Y₃Pt₂Ga₄ in C2/m, #12, (110) face, t_film = 7.9 Å by PET-OMat-S (machine-learned potential) => surface formation energy 1.1 J m-2
Sc3Co2Zn in P4/mmm, (110) surface, 8.7 Å film by mBEEF (remark: doubtful: it includes the strain energy of another functional's geometry) => surface formation energy 1.6 J m-2
HgZnO2 in R-3m, (10-10) surface, 4.6 Å film by LDA => surface formation energy 1.5 J m-2
NdNi₂Ge₂ in I4/mmm, #139, (100) face, t_film = 8.1 Å by PET-OMat-S (machine-learned potential) => surface formation energy 1.3 J m-2
MgZrN₂ in I4₁/amd, #141, (101) face, t_film = 4.0 Å by r2SCAN+SOC => surface formation energy 1.5 J m-2
Pd₈SnAs₂ in P-1, #2, (100) face, t_film = 8.9 Å by GGA-PBEsol => surface formation energy 1.3 J m-2
Na₅InO₄ in Pmmn, #59, (010) face, t_film = 11.4 Å by r2SCAN+D4 => surface formation energy 0.8 J m-2
Ag₃SiTe₄ in Pmn2₁, #31, (010) face, t_film = 7.6 Å by MACE-MPA-0 (machine-learned potential) => surface formation energy 0.1 J m-2
Ti₃Ru₂Pt in P4/mmm, #123, (110) face, t_film = 6.6 Å by vdW-DF2 (remark: doubtful: it includes the strain energy of another functional's geometry) => surface formation energy 1.5 J m-2
Pd₄Au₂Cu₅ in C2/m, #12, (100) face, t_film = 12.8 Å by r²SCAN => surface formation energy 1.7 J m-2
Cd₅S₃SeTe in Imm2, #44, (010) face, t_film = 6.4 Å by GGA-PBEsol => surface formation energy 0.4 J m-2
Ru₂ZnAl₃ in P4/mmm, #123, (101) face, t_film = 11.7 Å by TM (remark: doubtful: it includes the strain energy of another functional's geometry) => surface formation energy 2.8 J m-2
MgHfNi₂Bi₂ in I-42d, #122, (110) face, t_film = 8.7 Å by HISS (remark: doubtful: it includes the strain energy of another functional's geometry) => surface formation energy 1.3 J m-2
ScRuNiZn in F-43m, #216, (110) face, t_film = 6.4 Å by r²SCAN => surface formation energy 1.7 J m-2
Y₅Au₄Al in P4/mmm, #123, (101) face, t_film = 7.0 Å by r²SCAN => surface formation energy 1.3 J m-2
Ir₃Zn₂ in R-3m, #166, (10-11) face, t_film = 9.4 Å by PET-OMAD-S (machine-learned potential) => surface formation energy 2.3 J m-2